Relaxed structures from a DFT study of an Al vacancy near the interface of Si3N4 on the polar faces of Al0.25Ga0.75N

They can include metastable forms and reference structures, such as a clean host or a free molecule. Learned potentials proposed many of the starting structures, and made any amorphous part.

A periodic cell (Al19Ga55H21N146Si50, charge -2, net moment 1 μB), relaxed in r2SCAN:
291
Lattice="11.4786 0 0 -0.4415 11.4701 0 -0.3003 -0.2072 23.7841" pbc="T T T"
H 7.367 10.448 0.057
N 0.03 6.631 0.538
N 9.162 4.403 0.697
N 10.092 1.241 0.756
N 6.955 2.001 0.843
N 3.805 2.718 0.831
N 0.745 3.506 0.845
N 6.07 5.032 0.764
N 4.282 11.092 0.785
N 8.287 7.382 0.913
N 5.216 8.055 0.907
N 2.095 8.921 0.864
N 10.527 9.718 0.881
N 1.605 0.442 0.99
N 3.08 5.806 0.964
N 7.453 10.448 1.062
Ga 8.716 2.485 1.323
Ga 10.125 7.876 1.326
Al 0.347 1.679 1.421
Ga 5.65 3.202 1.418
Ga 10.943 4.856 1.405
Ga 7.827 5.579 1.434
Al 4.747 6.278 1.442
Ga 1.771 7.061 1.376
Al 9.221 11.012 1.44
Ga 6.507 0.294 1.456
Ga 3.326 0.907 1.467
Ga 2.549 4.092 1.468
Ga 6.968 8.649 1.527
Ga 3.879 9.35 1.51
Al 0.811 10.219 1.458
N 0.356 1.767 3.347
N 8.761 2.538 3.342
N 10.959 4.851 3.327
N 10.095 7.856 3.29
N 9.211 10.947 3.336
N 6.499 0.218 3.406
N 3.468 0.968 3.418
N 5.628 3.341 3.379
N 2.557 4.065 3.429
N 7.811 5.567 3.361
N 4.813 6.347 3.362
N 1.724 7.133 3.368
N 6.934 8.627 3.44
N 3.885 9.342 3.433
N 0.851 10.107 3.367
Al 3.03 5.848 3.915
Ga 1.671 0.47 4.017
Ga 10.093 1.268 4.011
Ga 6.971 2.033 3.95
Ga 3.88 2.758 4.031
Ga 0.79 3.521 4.024
Ga 9.185 4.313 3.968
Al 6.075 5.079 3.97
Ga -0.042 6.625 3.99
Ga 8.322 7.363 3.97
Al 5.207 8.095 4.007
Al 2.124 8.875 4.013
Ga 10.542 9.656 3.969
Ga 7.433 10.441 3.992
Ga 4.317 11.167 4.08
N 2.999 5.872 5.837
N 6.974 1.978 5.911
N 9.244 4.337 5.914
N 6.104 5.071 5.851
N -0.031 6.589 5.937
N 8.334 7.385 5.906
N 5.196 8.145 5.883
N 2.168 8.866 5.895
N 10.537 9.668 5.898
N 7.414 10.466 5.932
N 1.687 0.489 6.002
N 10.111 1.258 5.98
N 3.884 2.751 5.978
N 0.762 3.552 5.992
N 4.352 11.153 6.038
Al 6.554 0.233 6.53
Ga 8.744 2.534 6.51
Ga 5.669 3.289 6.528
Ga 2.571 4.087 6.509
Al 10.971 4.846 6.524
Ga 7.867 5.592 6.501
Ga 4.772 6.343 6.514
Al 1.722 7.123 6.5
Ga 6.973 8.658 6.509
Al 3.886 9.367 6.518
Ga 9.213 10.922 6.545
Ga 10.111 7.903 6.551
Ga 0.833 10.152 6.647
Ga 3.423 0.974 6.731
Ga 0.398 1.739 6.751
N 6.618 0.227 8.418
N 8.687 2.566 8.447
N 10.958 4.898 8.405
N 7.831 5.596 8.433
N 1.745 7.097 8.386
N 3.938 9.305 8.395
N 5.673 3.365 8.47
N 2.63 4.068 8.455
N 4.841 6.34 8.472
N 10.078 7.943 8.486
N 6.946 8.637 8.452
N 0.834 10.078 8.522
N 9.219 10.92 8.492
N 3.643 1.08 8.683
N 0.287 1.864 8.757
Ga 9.949 1.258 9.047
Al 3.957 2.876 9.049
Ga 9.194 4.353 9.023
Ga -0.038 6.685 9.025
Ga 8.321 7.385 9.025
Al 5.232 8.1 9.035
Ga 4.419 11.08 8.968
Ga 6.942 2.026 9.093
Ga 0.845 3.691 9.057
Al 6.13 5.082 9.054
Ga 3.038 5.859 9.092
Ga 2.143 8.9 9.113
Ga 7.459 10.404 9.086
Ga 10.617 9.743 9.188
Al 0.401 1.709 10.738
Ga 3.4 0.933 10.778
N 9.202 4.325 10.946
N 6.137 5.022 10.939
N 8.349 7.394 10.936
N 5.222 8.104 10.923
N 4.287 11.02 10.928
N 10.066 1.292 11.036
N 3.912 2.81 10.957
N 2.981 5.852 11.038
N -0.006 6.663 10.954
N 7.442 10.419 11.039
N 7.035 1.986 11.063
N 0.843 3.534 11.076
N 2.194 8.819 11.101
N 10.573 9.774 11.235
Ga 10.979 4.874 11.507
Ga 6.455 0.168 11.584
N 1.665 0.549 11.58
Al 8.798 2.585 11.564
Ga 7.864 5.631 11.586
Ga 4.796 6.29 11.56
Ga 10.105 7.915 11.602
Ga 6.992 8.614 11.575
Al 3.94 9.284 11.617
Ga 5.674 3.243 11.662
Al 1.687 7.075 11.675
Ga 2.614 4.053 11.771
Ga 9.138 11.035 11.76
Ga 0.937 10.061 11.923
H 1.816 0.913 12.529
N 8.959 2.944 13.365
N 10.807 5.196 13.44
N 5.638 11.332 13.389
H 4.096 1.337 13.546
N 8.091 5.772 13.501
N 4.999 6.151 13.453
N 10.01 7.812 13.5
N 7 8.286 13.46
N 2.979 4.271 13.642
N 1.415 7.129 13.552
N 4.071 8.7 13.57
N 5.63 3.258 13.669
N 9.009 -0.011 13.787
H 0.001 4.527 13.847
N 1.599 9.787 13.829
H 6.594 3.48 13.924
Si 9.161 4.559 13.919
H 4.266 9.643 13.948
Si 8.411 7.415 14.011
Si 5.502 7.64 14.049
Si -0.197 6.831 14.111
Si 4.599 4.665 14.177
Si 5.391 1.232 14.305
H 0.487 2.625 14.303
Si 2.412 8.312 14.326
H 9.302 10.96 14.334
Si 8.778 1.715 14.533
Si 6.926 11.176 14.472
N 0.578 3.375 14.977
N 7.188 1.371 15.052
Si 2.212 3.889 15.104
Si 0.921 10.572 15.104
N 1.52 0.796 15.281
N 10.693 10.599 15.489
N 9.214 4.306 15.588
N 10.097 1.82 15.691
N 3.382 2.715 15.7
N 8.479 7.852 15.72
N 4.63 0.384 15.797
N 5.703 7.651 15.762
N 6.599 10.174 15.8
N 4.724 4.826 15.918
N -0.366 6.779 15.865
Si 10.625 3.434 16.002
N 2.82 8.03 16.02
Si -0.118 0.774 16.068
Si 3.023 1.148 16.118
H 9.069 5.103 16.193
N 1.971 5.233 16.242
Si 7.048 8.589 16.303
Si 9.823 7.573 16.749
Si 4.572 3.325 16.802
Si 4.388 7.913 16.763
N 1.311 10.039 16.753
Si 5.267 10.845 16.79
H 6.409 1.999 16.866
Si 3.475 5.376 17.04
Si 0.519 5.734 16.998
Si -0.356 10.187 17.127
N 11.088 4.197 17.438
N 4.26 9.544 17.416
N 5.723 2.34 17.548
Si 2.524 9.157 17.458
H 6.827 6.037 17.683
N -0.155 0.312 17.772
N 2.557 1.354 17.751
N 10.33 8.901 17.787
N 9.413 6.421 17.94
N 6.856 0.106 18.038
N 3.545 3.991 18.034
N 4.077 6.678 17.954
N 7.094 8.756 18.018
H 2.032 0.615 18.192
H 8.716 2.161 18.343
N 0.621 6.725 18.44
Si 7.938 5.986 18.646
Si 7.383 10.354 18.745
N 9.606 2.206 18.831
Si 2.714 2.726 18.759
Si 10.057 3.876 18.871
Si 5.917 1.275 19.003
Si 10.363 0.715 19.18
N 8.363 4.428 19.198
Si 10.581 6.494 19.228
N 2.112 8.834 19.192
N 8.997 10.674 19.312
Si 10.123 9.298 19.493
Si 6.518 8.117 19.582
Si 4.289 6.265 19.679
N 5.006 -0.093 19.821
N 1.375 3.051 19.797
Si 1.616 7.254 19.795
N 3.881 2.258 19.915
N 10.942 4.946 19.913
N 5.438 4.889 20.021
N 2.582 5.856 20.135
N 7.51 6.846 20.099
N 4.91 7.91 20.132
N 6.426 2.466 20.227
N 9.909 7.763 20.167
N 6.67 9.738 20.194
N 2.177 0.308 20.33
Si 7.127 4.035 20.301
Si 1.724 10.058 20.434
Si 1.145 4.639 20.473
N -0.022 9.895 20.453
Si 3.799 0.719 20.644
Si 4.913 3.35 20.604
Si 4.8 9.724 20.672
N 11.024 0.999 20.77
Si 1.139 1.598 20.83
H -0.369 10.77 20.882
Si 8.709 7.34 21.327
N 0.706 7.342 21.412
H 0.164 8.206 21.379
N 3.143 9.864 21.538
Si 7.282 10.061 21.808
N 7.347 4.305 22.043
N 8.44 0.201 22.08
N 0.77 4.791 22.185
N 9.554 5.987 22.207
N 8.203 8.691 22.198
H 7.651 0.824 22.283
N 4.081 0.936 22.324
N 4.497 3.63 22.254
N 5.536 10.129 22.279
Si 9.976 1.109 22.443
N 1.668 2.271 22.354
N 10.113 2.975 22.41
H 5.463 6.123 22.385
Si -0.163 6.207 22.503
Si 8.966 4.346 22.701
Si 5.758 4.734 22.793
Si 4.053 10.823 22.819
Si 3.401 2.397 22.89
Si 0.35 3.29 22.893
H 1.862 8.715 23.626
H 10.175 9.552 23.64
H 7.938 7.349 23.685
H 4.942 7.92 23.671

A periodic cell (Al19Ga55H21N146Si50, charge -3), relaxed in r2SCAN:
291
Lattice="11.4786 0 0 -0.4415 11.4701 0 -0.3003 -0.2072 23.7841" pbc="T T T"
H 7.522 10.63 0.107
N 0.017 6.623 0.54
N 9.136 4.404 0.729
N 3.786 2.716 0.826
N 0.736 3.49 0.845
N 6.045 5.032 0.762
N 4.261 11.092 0.796
N 10.032 1.242 0.897
N 6.925 2.008 0.879
N 8.271 7.385 0.919
N 5.198 8.059 0.914
N 2.073 8.922 0.882
N 10.506 9.728 0.934
N 3.062 5.805 0.987
N 1.594 0.443 1.058
N 7.448 10.467 1.107
Ga 10.112 7.873 1.322
Al 0.331 1.683 1.449
Ga 8.673 2.508 1.372
Ga 5.617 3.209 1.423
Ga 10.931 4.839 1.399
Ga 7.805 5.587 1.433
Al 4.732 6.28 1.443
Ga 1.749 7.059 1.379
Ga 6.485 0.295 1.47
Ga 3.319 0.911 1.482
Ga 2.523 4.084 1.46
Ga 6.956 8.665 1.506
Ga 3.86 9.35 1.52
Al 0.794 10.218 1.489
Al 9.204 11.001 1.545
N 10.946 4.849 3.333
N 10.083 7.854 3.299
N 6.482 0.22 3.428
N 3.461 0.973 3.438
N 0.34 1.772 3.378
N 8.735 2.549 3.39
N 5.607 3.349 3.391
N 2.543 4.065 3.434
N 7.793 5.574 3.37
N 4.802 6.352 3.368
N 1.71 7.134 3.379
N 6.919 8.634 3.435
N 3.872 9.343 3.446
N 0.84 10.102 3.397
N 9.201 10.942 3.416
Al 3.018 5.847 3.909
Ga 1.66 0.472 4.021
Ga 10.077 1.28 4.038
Ga 6.946 2.038 3.966
Ga 3.864 2.764 4.041
Ga 0.778 3.527 4.034
Ga 9.171 4.326 3.979
Al 6.061 5.083 3.975
Ga -0.056 6.622 3.991
Ga 8.307 7.37 3.966
Al 5.198 8.098 4.007
Al 2.114 8.872 4.026
Ga 10.537 9.644 3.998
Ga 7.41 10.44 4.012
Ga 4.302 11.168 4.093
N 2.99 5.873 5.839
N 6.958 1.98 5.93
N 9.235 4.344 5.929
N 6.094 5.074 5.859
N -0.04 6.589 5.944
N 8.324 7.39 5.909
N 5.188 8.147 5.886
N 2.161 8.865 5.909
N 10.532 9.664 5.925
N 1.678 0.49 6.014
N 10.101 1.263 6.006
N 3.872 2.753 5.99
N 0.753 3.555 6.004
N 7.4 10.467 5.952
N 4.341 11.153 6.052
Al 6.541 0.234 6.542
Ga 8.731 2.54 6.518
Ga 5.656 3.292 6.536
Ga 2.561 4.09 6.514
Al 10.963 4.848 6.531
Ga 7.857 5.598 6.503
Ga 4.762 6.346 6.515
Al 1.713 7.121 6.502
Ga 6.965 8.657 6.516
Al 3.879 9.367 6.524
Ga 10.102 7.899 6.559
Ga 9.203 10.922 6.554
Ga 3.412 0.976 6.74
Ga 0.828 10.153 6.659
Ga 0.391 1.741 6.759
N 6.61 0.227 8.428
N 10.954 4.898 8.412
N 7.825 5.599 8.435
N 1.739 7.095 8.388
N 3.935 9.305 8.4
N 8.68 2.569 8.456
N 5.666 3.368 8.478
N 2.625 4.069 8.462
N 4.836 6.342 8.474
N 10.073 7.941 8.494
N 6.942 8.636 8.458
N 0.832 10.078 8.535
N 9.214 10.92 8.501
N 3.636 1.081 8.692
N 0.284 1.866 8.766
Ga 9.945 1.26 9.049
Ga 9.188 4.357 9.024
Ga -0.042 6.684 9.031
Ga 8.316 7.385 9.033
Al 5.229 8.102 9.039
Ga 4.411 11.08 8.975
Ga 6.934 2.027 9.097
Al 3.951 2.877 9.055
Ga 0.84 3.692 9.064
Al 6.126 5.084 9.057
Ga 3.035 5.86 9.094
Ga 2.142 8.896 9.116
Ga 7.454 10.404 9.089
Ga 10.613 9.742 9.195
Al 0.398 1.709 10.743
Ga 3.399 0.936 10.788
N 9.201 4.33 10.944
N 6.139 5.025 10.938
N 8.35 7.394 10.942
N 5.225 8.108 10.924
N 4.282 11.021 10.934
N 10.063 1.293 11.038
N 3.91 2.812 10.961
N 2.983 5.853 11.038
N -0.006 6.661 10.958
N 7.441 10.418 11.038
N 7.03 1.984 11.062
N 0.843 3.534 11.082
N 2.198 8.813 11.097
N 10.573 9.772 11.239
Ga 10.977 4.873 11.513
Ga 6.454 0.166 11.588
N 1.662 0.547 11.583
Al 8.792 2.589 11.554
Ga 7.863 5.632 11.595
Ga 4.798 6.296 11.558
Ga 10.106 7.913 11.61
Ga 6.995 8.616 11.58
Al 3.941 9.284 11.624
Ga 5.674 3.246 11.664
Al 1.688 7.072 11.677
Ga 2.615 4.056 11.777
Ga 9.137 11.034 11.762
Ga 0.943 10.055 11.919
H 1.806 0.905 12.536
N 8.938 2.954 13.348
N 10.809 5.189 13.443
N 5.013 6.163 13.444
N 5.642 11.307 13.389
H 4.123 1.34 13.534
N 8.095 5.774 13.509
N 10.017 7.805 13.504
N 7.014 8.292 13.462
N 2.992 4.284 13.638
N 1.421 7.119 13.551
N 4.087 8.694 13.568
N 5.643 3.275 13.655
N 9.011 -0.02 13.766
N 1.641 9.776 13.798
H 6.609 3.495 13.905
H 0.004 4.522 13.853
Si 9.162 4.556 13.925
H 4.27 9.639 13.948
Si 8.418 7.416 14.022
Si -0.19 6.824 14.118
Si 5.516 7.646 14.053
Si 4.616 4.676 14.164
Si 5.407 1.214 14.309
H 0.516 2.643 14.29
Si 2.43 8.298 14.322
H 9.316 10.957 14.307
Si 8.781 1.712 14.502
Si 6.936 11.16 14.468
N 7.195 1.363 15.027
N 0.604 3.382 14.976
Si 2.236 3.898 15.107
Si 0.958 10.563 15.066
N 1.553 0.789 15.225
N 10.723 10.576 15.395
N 10.128 1.818 15.605
N 9.227 4.291 15.592
N 3.415 2.723 15.684
N 8.484 7.845 15.728
N 4.642 0.386 15.792
N 5.712 7.661 15.762
N 6.616 10.179 15.809
N 4.753 4.841 15.896
N -0.354 6.771 15.865
Si -0.104 0.755 15.976
Si 10.644 3.421 16.001
N 2.83 8.022 16.014
Si 3.034 1.157 16.095
H 9.084 5.088 16.199
N 2 5.234 16.251
Si 7.058 8.593 16.32
N 1.313 10.03 16.715
Si 4.624 3.335 16.77
Si 9.834 7.565 16.755
Si 4.396 7.921 16.766
Si 5.277 10.853 16.803
H 6.47 2.006 16.872
Si 3.511 5.379 17.034
Si 0.54 5.731 17.004
Si -0.367 10.18 17.059
N -0.363 4.2 17.428
N 4.255 9.551 17.403
N 5.772 2.362 17.529
Si 2.522 9.163 17.451
N -0.173 0.305 17.649
N 2.542 1.374 17.717
H 6.852 6.019 17.677
N 10.331 8.908 17.761
N 9.429 6.415 17.946
N 3.616 3.994 18.017
N 4.104 6.68 17.952
N 7.083 8.767 18.029
N 6.821 0.112 18.053
H 1.994 0.652 18.16
H 8.628 2.21 18.284
N 0.632 6.733 18.438
N 9.574 2.227 18.648
Si 2.802 2.723 18.736
Si 7.952 5.982 18.654
Si 7.373 10.375 18.77
Si 10.067 3.869 18.852
Si 5.861 1.301 19.023
Si 10.375 0.764 19.057
N 8.391 4.441 19.23
Si 10.597 6.491 19.243
N 2.113 8.848 19.182
N 8.997 10.707 19.258
Si 10.117 9.33 19.475
Si 6.53 8.123 19.592
Si 4.306 6.263 19.683
N 4.057 2.167 19.79
N 1.565 3.109 19.83
Si 1.625 7.271 19.792
N 5.03 -0.162 19.854
N 10.983 4.926 19.899
N 5.452 4.883 20.032
N 2.604 5.886 20.14
N 7.514 6.843 20.096
N 4.917 7.902 20.135
N 6.483 2.463 20.246
N 9.907 7.784 20.161
N 6.691 9.727 20.226
N 2.226 0.322 20.302
Si 7.16 4.033 20.328
N -0.036 9.946 20.422
Si 1.706 10.08 20.424
N 11.121 1.111 20.487
Si 1.202 4.655 20.484
Si 3.834 0.679 20.644
Si 4.956 3.329 20.6
Si 4.778 9.683 20.693
Si 1.167 1.621 20.759
H -0.374 10.873 20.771
Si 8.712 7.326 21.332
N 0.699 7.338 21.402
H 0.147 8.196 21.375
N 3.1 9.838 21.553
Si 7.232 9.996 21.875
N 7.342 4.316 22.068
N 4.477 3.606 22.233
N 0.784 4.774 22.19
N 9.558 5.974 22.2
N 8.157 8.622 22.244
N 8.354 0.101 22.268
H 7.578 0.765 22.329
N 4.089 0.924 22.325
N 1.658 2.244 22.341
N 5.483 10.041 22.311
H 5.419 6.112 22.387
N 10.097 2.967 22.47
Si -0.165 6.184 22.493
Si 9.992 0.862 22.745
Si 8.976 4.316 22.718
Si 5.739 4.727 22.785
Si 4.019 10.791 22.823
Si 3.369 2.376 22.881
Si 0.312 3.251 22.871
H 1.836 8.729 23.643
H 7.931 7.372 23.688
H 4.918 7.937 23.678
H 10.166 9.637 23.696

A periodic cell (Al19Ga55H21N146Si50, charge +2, net moment 1 μB), relaxed in r2SCAN:
291
Lattice="11.4786 0 0 -0.4415 11.4701 0 -0.3003 -0.2072 23.7841" pbc="T T T"
H 7.235 10.324 0.005
N 10.189 1.204 0.463
N 0.034 6.631 0.532
N 9.17 4.407 0.671
N 6.983 1.984 0.76
N 3.827 2.72 0.819
N 0.741 3.521 0.828
N 6.085 5.029 0.752
N 2.123 8.904 0.814
N 10.555 9.683 0.797
N 4.299 11.085 0.765
N 1.63 0.424 0.926
N 8.29 7.371 0.903
N 5.238 8.047 0.879
N 3.075 5.802 1.037
N 7.455 10.427 0.986
Ga 8.732 2.496 1.235
Al 0.386 1.67 1.344
Ga 10.118 7.867 1.317
Al 9.237 10.97 1.29
Ga 6.533 0.286 1.417
Ga 3.355 0.886 1.425
Ga 5.69 3.186 1.391
Ga 10.935 4.871 1.396
Ga 7.842 5.573 1.439
Al 4.837 6.29 1.448
Ga 1.713 7.11 1.391
Al 0.826 10.198 1.391
Ga 2.539 4.008 1.467
Ga 6.988 8.643 1.532
Ga 3.901 9.341 1.478
N 8.78 2.52 3.239
N 9.217 10.939 3.207
N 0.353 1.761 3.256
N 5.657 3.324 3.342
N 10.956 4.851 3.302
N 4.799 6.326 3.344
N 1.74 7.104 3.348
N 10.097 7.843 3.273
N 0.856 10.075 3.3
N 6.522 0.212 3.359
N 3.484 0.961 3.368
N 2.574 4.078 3.384
N 7.814 5.551 3.358
N 6.939 8.613 3.437
N 3.893 9.322 3.396
Ga 1.677 0.449 3.904
Ga 10.085 1.242 3.925
Ga 6.993 2.014 3.932
Ga 9.191 4.286 3.949
Ga 10.535 9.654 3.908
Ga 3.907 2.754 3.979
Ga 0.787 3.523 3.96
Al 6.084 5.051 3.97
Al 3.035 5.833 3.961
Ga -0.051 6.611 3.989
Ga 8.326 7.346 3.971
Al 5.209 8.091 4.006
Al 2.138 8.868 3.98
Ga 7.449 10.439 3.961
Ga 4.341 11.148 4.021
N 1.686 0.464 5.878
N 10.085 1.229 5.869
N 6.976 1.962 5.899
N 3.885 2.764 5.908
N 0.778 3.558 5.9
N 9.249 4.303 5.895
N 6.098 5.049 5.851
N 2.994 5.85 5.859
N -0.03 6.57 5.933
N 8.333 7.363 5.903
N 5.185 8.128 5.882
N 2.166 8.849 5.872
N 10.524 9.657 5.852
N 7.415 10.458 5.912
N 4.363 11.124 5.963
Al 6.536 0.213 6.527
Ga 3.442 0.964 6.539
Ga 0.378 1.74 6.538
Ga 8.756 2.498 6.509
Ga 5.658 3.263 6.535
Ga 2.564 4.051 6.527
Al 10.979 4.809 6.518
Ga 7.871 5.561 6.492
Ga 4.775 6.326 6.525
Al 1.716 7.107 6.5
Ga 10.108 7.887 6.528
Ga 6.973 8.646 6.497
Al 3.888 9.368 6.517
Ga 0.824 10.152 6.507
Ga 9.207 10.921 6.529
N 6.536 0.208 8.435
N 3.628 1.065 8.44
N 0.263 1.858 8.445
N 10.986 4.82 8.414
N 7.826 5.559 8.427
N 1.733 7.094 8.391
N 6.942 8.624 8.442
N 3.924 9.325 8.413
N 0.785 9.964 8.43
N 8.734 2.508 8.453
N 5.629 3.303 8.496
N 2.612 4.02 8.491
N 4.827 6.321 8.483
N 10.097 7.921 8.471
N 9.205 10.919 8.485
Ga 9.198 4.313 9.018
Al 6.113 5.043 9.05
Ga -0.044 6.623 9.026
Ga 8.311 7.362 9.01
Al 5.226 8.094 9.033
Ga 10.069 1.231 9.108
Ga 6.964 1.996 9.084
Al 3.896 2.785 9.118
Ga 0.844 3.538 9.126
Ga 3.026 5.819 9.093
Ga 2.18 8.853 9.14
Ga 7.429 10.403 9.073
Ga 4.298 11.118 9.072
Ga 10.535 9.716 9.212
N 9.191 4.311 10.945
N 6.131 5.008 10.947
N 8.343 7.381 10.921
N 5.207 8.091 10.925
N 3.905 2.761 11.032
N -0.015 6.649 10.952
N 7.444 10.402 11.034
N 4.257 11.047 11.018
N 10.065 1.293 11.057
N 7.034 1.975 11.063
N 0.819 3.511 11.134
N 2.971 5.831 11.058
N 2.181 8.803 11.105
N 10.563 9.756 11.222
Ga 10.953 4.879 11.519
Ga 6.485 0.15 11.574
N 1.697 0.47 11.571
Al 0.321 1.746 11.636
Al 8.779 2.58 11.573
Ga 5.692 3.241 11.633
Ga 7.867 5.623 11.579
Ga 4.793 6.277 11.556
Ga 10.094 7.9 11.6
Ga 6.987 8.597 11.564
Al 3.929 9.265 11.633
Ga 3.536 0.97 11.732
Al 1.669 7.062 11.682
Ga 2.603 4.046 11.754
Ga 9.134 11.021 11.768
Ga 0.928 10.061 11.947
H 0.229 1.558 13.245
N 6.114 -0.077 13.396
H 4.015 1.213 13.354
N 8.933 2.942 13.383
N 10.776 5.195 13.45
N 8.06 5.768 13.5
N 4.984 6.112 13.466
N 9.994 7.81 13.496
N 6.976 8.275 13.453
N 1.411 7.093 13.566
N 4.05 8.678 13.578
N 5.605 3.16 13.729
N 2.993 4.238 13.704
N 9.034 -0.016 13.801
H -0.038 4.525 13.861
Si 9.132 4.56 13.936
N 1.554 9.762 13.86
H 6.583 3.379 13.95
Si 8.395 7.412 14.011
H 4.247 9.612 13.976
Si -0.222 6.826 14.122
Si 5.488 7.627 14.056
Si 4.636 4.649 14.241
H 0.445 2.67 14.303
Si 2.387 8.3 14.348
Si 5.555 1.282 14.355
H 9.333 10.963 14.354
Si 6.966 11.159 14.477
Si 8.82 1.71 14.555
N 0.536 3.408 15.016
N 7.231 1.362 15.097
Si 0.891 10.581 15.13
Si 2.13 3.941 15.18
N 1.522 0.796 15.352
N 10.668 10.639 15.545
N 9.182 4.322 15.608
N 4.642 0.463 15.745
N 3.324 2.775 15.72
N 8.466 7.855 15.717
N 10.084 1.836 15.761
N 5.69 7.646 15.765
N 6.587 10.168 15.79
N -0.383 6.792 15.874
Si 10.59 3.46 16.04
N 4.74 4.832 15.962
N 2.808 8.027 16.035
Si -0.115 0.803 16.129
Si 3.021 1.161 16.112
H 9.02 5.121 16.207
N 1.957 5.279 16.271
Si 7.038 8.583 16.303
Si 9.806 7.589 16.756
Si 4.38 7.935 16.765
N 1.288 10.031 16.77
Si 5.272 10.869 16.77
H 6.418 2.036 16.896
Si 4.571 3.35 16.85
Si 0.487 5.763 17.022
Si 3.462 5.407 17.069
Si -0.366 10.202 17.169
N 4.244 9.584 17.383
N 11.072 4.213 17.474
Si 2.51 9.167 17.466
N 5.703 2.343 17.565
H 6.818 6.042 17.693
N 2.594 1.365 17.762
N 10.303 8.916 17.804
N -0.139 0.327 17.862
N 6.86 0.119 18.025
N 3.5 3.994 18.038
N 9.405 6.436 17.951
N 4.077 6.702 17.967
N 7.086 8.762 18.014
H 1.95 0.664 18.108
H 8.746 2.145 18.503
N 0.608 6.748 18.455
Si 7.933 5.994 18.652
Si 7.376 10.357 18.734
Si 2.668 2.728 18.791
Si 10.065 3.887 18.919
Si 5.928 1.266 19.01
N 9.642 2.208 18.98
N 8.362 4.43 19.201
Si 10.568 6.516 19.238
N 2.115 8.846 19.196
Si 10.359 0.687 19.278
N 8.981 10.672 19.36
Si 10.112 9.297 19.506
Si 6.507 8.127 19.58
Si 4.287 6.287 19.69
N 4.984 -0.062 19.806
N 1.297 3.03 19.815
Si 1.612 7.27 19.801
N 10.939 4.979 19.946
N 3.811 2.305 19.971
N 5.427 4.904 20.015
N 2.573 5.858 20.131
N 7.5 6.86 20.107
N 4.899 7.927 20.138
N 6.398 2.479 20.222
N 9.905 7.773 20.185
N 6.643 9.758 20.174
N 2.144 0.324 20.344
Si 7.115 4.043 20.289
Si 1.72 10.068 20.432
Si 1.137 4.656 20.469
N -0.023 9.889 20.458
Si 3.776 0.742 20.64
Si 4.894 3.371 20.605
Si 4.787 9.74 20.658
Si 1.126 1.594 20.9
N 10.988 0.938 20.994
H -0.383 10.702 20.974
Si 8.693 7.377 21.327
N 0.715 7.372 21.423
H 0.18 8.242 21.382
N 3.138 9.885 21.528
Si 7.264 10.099 21.772
N 8.366 0.289 22.006
N 7.349 4.319 22.029
N 0.798 4.838 22.197
N 9.549 6.028 22.216
N 8.206 8.749 22.181
H 7.562 0.832 22.346
N 4.074 0.948 22.319
N 4.497 3.659 22.262
N 5.532 10.151 22.262
Si 9.805 1.257 22.366
N 1.665 2.299 22.386
N 10.113 3.042 22.37
H 5.469 6.142 22.386
Si -0.166 6.246 22.49
Si 8.959 4.406 22.682
Si 5.773 4.749 22.779
Si 4.051 10.834 22.802
Si 3.419 2.411 22.88
Si 0.364 3.348 22.884
H 4.987 7.914 23.644
H 1.891 8.676 23.575
H 10.196 9.449 23.557
H 7.93 7.328 23.676
